{"compound": "a-Si₃N₄ slab terminated by NH₂ (4.3 nm⁻²) and NH (4.3 nm⁻²)", "system": "Mo(CO)6 adsorbed on a full inhibitor layer of CF3COOH (bound by CF3COOH + NH2* → C2O2F3* + NH3; 3.4 per nm²), 1.16 nm² cell", "method": "transition-state theory on r²SCAN+rVV10", "remark": "not checked against measurements; one patch of a glass that a learned potential made; the slab has a lower form; with estimated vibrations", "Arrhenius desorption activation energy of the intact molecule at 250 °C [eV]": 0.58, "log10 of the frequency factor for molecular desorption in s⁻¹ at 250 °C": 16.4, "log10 of the molecular desorption rate constant in s⁻¹ at 150 °C": 9.5, "log10 of the molecular desorption rate constant in s⁻¹ at 250 °C": 10.8, "log10 of the molecular desorption rate constant in s⁻¹ at 350 °C": 11.7}
{"compound": "bare Si(100)-p(2×2) surface with asymmetric dimers", "system": "one impact of a neutral 25 eV Ar atom, incident along the normal, aimed at a point 0.1 Å from the highest Si atom, on a line that passes 0.10 Å from Si at the top and 1.82 Å from Si 1.4 Å below the top, slab at 0 K", "method": "r²SCAN molecular dynamics", "remark": "one trajectory, not a mean", "final kinetic energy E_k of the atoms left behind after a 443 fs simulation [eV]": 4.66, "increase in potential energy at the end of the 443 fs run [eV]": 11.80, "energy extracted by the damping forces emulating the rest of the solid over the whole 443 fs run [eV]": 7.63}
{"compound": "a-HfO₂ with 6.7 F/nm²", "system": "RuO4 adsorbed, 1.19 nm² cell, gas at 10 Pa", "method": "transition-state theory on rev-vdW-DF2//r²SCAN+rVV10", "remark": "not checked against measurements; one patch of a glass that a learned potential made; the slab has a lower form", "base-10 logarithm of the equilibrium fractional coverage of the intact adsorbate at 250 °C, without reactions": -5.3}
{"compound": "interstitial B at the (211) twin boundary in θ-CuAl2", "system": "2.71 solute atoms per nm²", "method": "LAK + Landauer transport", "remark": "the same calculation in r2SCAN missed its lab check on pure metals' clean boundaries; may include another fault beside the boundary; the solute changed the boundary's structure; may not be converged", "additional specific resistance due to the solute [fΩ m²]": 0.193, "RA product [fΩ m²]": 1.14, "average reflection probability R [%]": 51.5, "areal Landauer conductance [×10¹⁵ S/m²]": 0.4518}
{"compound": "the reaction WO(OH)Cl2* + H* → WOCl2* + H2O* on Si-terminated tetragonal WSi2(112)", "method": "RPBE//rev-vdW-DF2", "remark": "this method puts whole depositions too far uphill; the surface itself rearranges", "reaction energy with each species adsorbed separately [eV]": 0.72}
{"compound": "amorphous InGaZnO4 of low density (5.24 g/cm³)", "system": "In atom (bonded to 5 O at 2.07 to 2.20 Å), defect-free, quenched sample 7", "method": "DFT-r2SCAN", "remark": "such values missed their lab check, which had only other elements; a learned potential made the glass", "¹¹⁵In quadrupolar coupling constant C_Q [MHz]": -86, "EFG tensor asymmetry": 0.88}
{"compound": "amorphous BN with sp² bonding", "system": "one Kr atom, at one cell's bottleneck, in a ring of 7 B and 7 N atoms, centred 0.92 Å from the nearest atom of the undisturbed glass, closest contact Kr to B 1.93 Å", "method": "r²SCAN on r²SCAN+rVV10 geometries", "remark": "not checked against measurements; the glass is a bond-switching model; bonds of the glass change", "activation energy of permeability (peak of the lowest-barrier path across the glass, gas-phase reference) [eV]": 6.81, "migration energy E_m (deepest site to the peak of the lowest-barrier path across the glass) [eV]": 6.73}
{"compound": "FeSi-type RuSi", "space_group": "P2₁3", "system": "substitutional P impurity at the Si site (P_Si), with the pure elements as reservoirs", "method": "r²SCAN with HSE06 band edges", "remark": "an unsure finite-size correction; not checked against measurements", "defect formation energy with E_F halfway between the VBM and CBM [eV]": 0.44, "most stable charge state with the Fermi level at midgap [e]": 1}
{"compound": "the transition state in the aqueous cleavage of the Zr-O bond of ZrF3-OZr(OH)3 (a cluster model of ZrO2) by OH⁻", "system": "3 further explicit waters, etchant at 1 mol/L, hydrolysis; at this point: Zr-O breaks", "method": "ωB97M-V/SMD//B3LYP-D4", "WBI(Zr–O_leaving)": 0.04, "net atomic charge of the zirconium centre from intrinsic atomic orbitals [e]": 1.85, "charge of the departing O atom in the intrinsic atomic orbital basis [e]": -0.88}
{"compound": "quartz (SiO₂)", "space_group": "P3₂21", "system": "substitutional F impurity at the O site (F_O)", "method": "DD-RSH-CAM", "remark": "the host's gap may be too wide; this method missed its lab check", "charge-state transition level (+1/-1) referenced to the VBM [eV]": 7.46, "charge-state transition level (+1/-1) under the CBM [eV]": 3.46}
{"compound": "CH₃CHCH₂* → CH₃CHCH* + H* on W(110)", "method": "rev-vdW-DF2", "remark": "this method missed its lab check", "energy barrier for the surface reaction from the adsorbed initial state [eV]": 0.28, "transition-state energy referenced to the vapor-phase reactant [eV]": -1.55}
{"compound": "clean Ru(0001)", "system": "reaction HfCpCl3 → C5H4Cl3Hf* + H* (by C-H scission; HfCpCl3 = trichloro(cyclopentadienyl)hafnium), 1.01 nm² cell", "method": "r²SCAN+rVV10", "remark": "this method missed its lab check on barriers; the adsorbed molecule has a nearly broken bond", "activation barrier from the adsorbed state [eV]": 1.04}
{"compound": "YAG (Y3Al5O12)", "space_group": "Ia-3d", "system": "interstitial Cl, with the pure elements as reservoirs", "method": "DFT-HSE06", "remark": "a lower state may be missing; not checked against measurements", "charge-state +3 formation energy (E_F at the VB maximum) [eV]": 0.41, "charge-state +1 formation energy (E_F at the VB maximum) [eV]": 2.84}
{"compound": "reaction Mo(CH2CHCH2)Cp(CO)2* → Mo(CH2CHCH2)Cp(CO)* + CO* on Mo(110) precovered with 11.4 H per nm²", "system": "1.75 nm² cell", "method": "rev-vdW-DF2", "remark": "this method missed its lab check on clean surfaces' barriers; an adsorbed state may be short-lived; no saddle, as the path falls straight to the products", "energy of the highest point on the proposed path relative to the adsorbed reactant [eV]": 0.21}
{"compound": "gaseous AlCl2(hfac)", "system": "name: dichloro(hexafluoroacetylacetonato)aluminium", "method": "B2GP-PLYP-D3(BJ)//ωB97X-D3(BJ)", "remark": "not checked against measurements", "ionization energy without geometry relaxation [eV]": 11.05, "first adiabatic ionization energy [eV]": 10.52, "vertical electron affinity (VEA) [eV]": 2.23, "EA (adiabatic) [eV]": 2.83, "anion vertical electron detachment energy (VEDE) [eV]": 3.30}
{"compound": "In₄AsP₃", "space_group": "P4̄3m", "system": "substitutional B impurity at the P site (B_P), an ordered alloy", "method": "DD-RSH-CAM", "spectral width of the emission at T = 300 K (h⁺ capture, initial q = -2) [eV]": 0.27}